We ran DFT-PBEsol on Sc2TiTc3 (P-3m1) and found that its mass per unit volume is 7.61 g/cm3 and its total DOS at the Fermi energy is 1.14 per eV per atom. When vanadium disulfide (VS2) (Ibam) is calculated with DFT-r2SCAN, the E_f is -0.91 eV atom⁻¹. We ran DFT-r2SCAN on RuOsBeO (Pmc2_1) and found that its total magnetic moment per atom is 0.00 μB per atom. When PtBe (Pm-3m) is calculated with DFT-r2SCAN, the volume is 11.3 Å³/atom. We ran phonons alone in PBEsol, at 300 K on Ba2PtIrN2 (Pmmm) and found that its electronic mean free path ℓ at T = 300 K is 34.1 nm. When KNO (P21/m) is calculated with DFT-r2SCAN, the electronic contribution to the dielectric constant is 2.40, the wavenumber of the lowest optical phonon at the Γ point is 52 cm^-1 and the highest zone-centre vibrational frequency including the LO shift is 1332 cm^-1. We ran r²SCAN, Reuss's bound at 300 K on AuAl9 (Cmcm) and found that its r2SCAN Reuss-averaged bulk modulus at 300 K is 89.8 GPa. When rhombohedral Ba2BiTaO6 is calculated with DD-r²SCANH with spin-orbit coupling, the minimum direct energy gap less the fundamental gap with the dielectric-dependent hybrid DD-r²SCANH is 0.03 eV. We ran r²SCAN+rVV10 on SBrCl3 (Pc) and found that its mass per unit volume is 2.73 g/cm3, its decomposition energy ΔEd (compound minus competing phases) is 47 meV per atom and its atomization energy per atom is 1.92 eV atom⁻¹. We ran DFT-HSE06 on K8Li6Be6GeF30 (P3) and found that its computed E_gap is 8.80 eV. We ran r²SCAN, from the optical spectrum on CaIr2Ge2 (I4/mmm) and found that its intraband plasma energy ħω_p is 4.34 eV. We ran DFT-r2SCAN on RaHfN2 (P4/nmm) (temperature: 300) and found that its fractional four-phonon contribution to the inverse lifetime of heat-carrying phonons at 300 K from Boltzmann transport theory at the r2SCAN level is 7 % and its κ-weighted median phonon MFP (r2SCAN, BTE, 300 K) is 17.3 nm. When PdSc2RuTe2 (P-4m2) is calculated with DFT-HSE06, the computed minimum vertical gap between the valence and conduction bands is 0.74 eV. When YBCl (Cmcm) is calculated with r²SCAN+rVV10, the width of the transparency window above the lowest plasmon is 0.00 eV, the bandwidth of hyperbolic dispersion is 1.64 eV, the CIELAB chroma C*ab is 12, the lightness L* is 61, the CIELAB red–green component is -7 and the b* value is -10. We ran DFT-r2SCAN on cesium magnesium iodide (CsMgI3) (P6_3/mmc) and found that its mass per unit volume is 4.26 g/cm3, its decomposition energy ΔEd (compound minus competing phases) is -7 meV per atom and its atomization energy per atom is 2.70 eV atom⁻¹. We ran DFT-r2SCAN on Li3Sn (P6_3/mmc) and found that its E_f is -0.33 eV atom⁻¹. We ran DFT-r2SCAN on silver bismuth sulfide (AgBiS2) (R-3m) and found that its mass per unit volume is 7.10 g/cm3 and its decomposition energy ΔEd (compound minus competing phases) is 10 meV per atom. As measured, AgBiS2 (phase not stated) has a density of 7.02 g/cm³ (300 K, X-ray density). We ran phonons alone in r²SCAN, at 300 K on LiCu4In (F-43m) and found that its electronic mean free path ℓ at T = 300 K calculated with r²SCAN is 10.8 nm. When AcTc4Si2 (Cmmm) is calculated with DFT-r2SCAN, the total magnetic moment per atom is 0.00 μB per atom. When SmBiB2O6 (P-1) is calculated with DFT-r2SCAN, the static dielectric constant κ is 40.0. We ran DFT-r2SCAN on BaB2O3F2 (C2) and found that its volume is 11.1 Å³/atom. When lithium aluminum disulfide (LiAlS2) (Pna2_1) is calculated with time-dependent r²SCAN, the energy of the dominant peak in the electron energy-loss spectrum from time-dependent DFT is 18.0 eV. When HfTi2Os3 (P4/mmm) is calculated with DFT-PBEsol, the phonon contribution to the resistivity at T = 300 K along the best-conducting axis, including spin-orbit effects is 5.16 μΩ·cm, the ratio of the largest to the smallest principal resistivity with spin-orbit coupling (SOC) is 1.03, the ρph(77 K) from Ziman's formula (SOC included) is 0.60 μΩ·cm, the phonon-limited TCR at 300 K with SOC is 0.385 % per K, the Drude relaxation time at 300 K with spin-orbit coupling is 54.2 fs and the PBEsol plasma energy including spin-orbit coupling is 4.15 eV. We ran r²SCAN+rVV10 with independent particles and G0W0's gap, at long wavelengths on aluminum oxybromide (AlOBr) (Pmmn) and found that its zero-frequency birefringence at the independent-particle level is 0.151 and its independent-particle refractive index in the long-wavelength limit is 1.78.